Computed values

HSE predicts that an Ir dopant on a Ga site in wurtzite GaN (P6_3mc) (charge +1, spin 1/2, about Cs symmetry, nucleus: Ga with 4 N at 1.94 to 1.98 Å, 3.26 Å from the atom with the most spin, mean of 2 alike) (remark: the isotropic part lacks core polarization) has a principal value of A(⁶⁹Ga) closest to zero of 32.4 MHz, a ⁶⁹Ga principal hyperfine coupling constant (second largest in magnitude) of 33.0 MHz and a ⁶⁹Ga principal hyperfine coupling constant (largest in magnitude) of 40.7 MHz.
HSE gives substitutional Ga in C (Fd-3m) (charge +1, spin 1, about C3v symmetry, nucleus: Ga with 4 C at 1.76 to 1.82 Å, part of the defect, 1.82 Å from the atom with the most spin) (remark: probably depends on the cell's size; the isotropic part lacks core polarization) a principal value of A(⁶⁹Ga) closest to zero of -115 MHz, a ⁶⁹Ga principal hyperfine coupling constant (second largest in magnitude) of -115 MHz and a ⁶⁹Ga principal hyperfine coupling constant (largest in magnitude) of -223 MHz.
HSE gives a vacancy–Mg defect pair (V_P–Mg_Ga) in cubic GaP (charge +1, spin 1/2, about C3v symmetry, nucleus: Ga with 3 P at 2.32 Å, with the most spin, mean of 3 alike) (remark: this charge is never the stable one; the isotropic part lacks core polarization) a principal value of A(⁶⁹Ga) closest to zero of 24.4 MHz, a ⁶⁹Ga principal hyperfine coupling constant (second largest in magnitude) of 24.5 MHz and a ⁶⁹Ga principal hyperfine coupling constant (largest in magnitude) of 115 MHz.
HSE predicts that a Ta dopant on a Ga site in β-Ga2O3 (charge +1, spin 1/2, on the Ga site with 6 O at a mean 2.00 Å, about Cs symmetry, nucleus: Ga with 4 O at 1.82 to 1.89 Å, 3.49 Å from the atom with the most spin, mean of 2 alike) (remark: sensitive to the k-mesh; rough, as it's sensitive to the k-mesh; the isotropic part lacks core polarization) has a principal value of A(⁶⁹Ga) closest to zero of 10.3 MHz, a ⁶⁹Ga principal hyperfine coupling constant (second largest in magnitude) of 10.5 MHz and a ⁶⁹Ga principal hyperfine coupling constant (largest in magnitude) of 12.1 MHz.
HSE gives Zn on Ga's site next to a vacancy of As in zinc-blende GaAs (F-43m) (charge -1, spin 1/2, about Cs symmetry, nucleus: Ga with 4 As at 2.45 to 2.46 Å, 4.14 Å from the atom with the most spin, mean of 2 alike) (remark: this charge is never the stable one; the isotropic part lacks core polarization) a principal value of A(⁶⁹Ga) closest to zero of 139 MHz, a ⁶⁹Ga principal hyperfine coupling constant (second largest in magnitude) of 141 MHz and a ⁶⁹Ga principal hyperfine coupling constant (largest in magnitude) of 159 MHz.
HSE gives an O monovacancy in InGaZnO4 (P2/m) (Ga and Zn ordered in rows, charge +1, spin 1/2, on the O site with 3 In and 1 Zn at a mean 2.12 Å, about Cs symmetry, nucleus: Ga with 5 O at 1.86 to 2.13 Å, 3.59 Å from the atom with the most spin, mean of 2 alike) (remark: this charge is never the stable one; the isotropic part lacks core polarization) a principal value of A(⁶⁹Ga) closest to zero of 48.8 MHz, a ⁶⁹Ga principal hyperfine coupling constant (second largest in magnitude) of 49.1 MHz and a ⁶⁹Ga principal hyperfine coupling constant (largest in magnitude) of 53.1 MHz.
HSE gives Ga on Si's site next to a vacancy of Si in zinc-blende SiGe (F-43m) (an ordered alloy, charge 0, spin 1/2, about C1 symmetry, nucleus: Ga with 4 Ge at 2.42 to 2.56 Å, part of the defect, 4.38 Å from the atom with the most spin) (remark: rough, as it's sensitive to the k-mesh; the isotropic part lacks core polarization) a principal value of A(⁶⁹Ga) closest to zero of -5.24 MHz, a ⁶⁹Ga principal hyperfine coupling constant (second largest in magnitude) of -9.99 MHz and a ⁶⁹Ga principal hyperfine coupling constant (largest in magnitude) of -12.4 MHz.
HSE gives Ga on Al's site next to a vacancy of O in θ-Al2O3 (C2/m) (charge +1, spin 1/2, on the Al site with 4 O at a mean 1.77 Å and the O site with 3 Al at a mean 1.83 Å, about Cs symmetry, nucleus: Ga with 3 O at 1.83 to 1.87 Å, part of the defect and with the most spin) (remark: this charge is never the stable one; the isotropic part lacks core polarization) a principal value of A(⁶⁹Ga) closest to zero of 2171 MHz, a ⁶⁹Ga principal hyperfine coupling constant (second largest in magnitude) of 2172 MHz and a ⁶⁹Ga principal hyperfine coupling constant (largest in magnitude) of 2431 MHz.